V_O defect in the interface region of a-Y2O3 on a-SiO2, 0.2 Å from interface 1 in a-SiO2, coordinated by 2 Si and 1 Y by DFT-HSE06 (remark: one site in one model; not converged with the cell's size; this method missed its lab check) -> ε(+2/0) − E_VBM, a-Y2O3 1.36 eV, E_CBM(a-Y2O3) − ε(+2/0) 3.79 eV, ε(+2/0) − E_VBM, a-SiO2 2.78 eV, E_CBM(a-SiO2) − ε(+2/0) 4.70 eV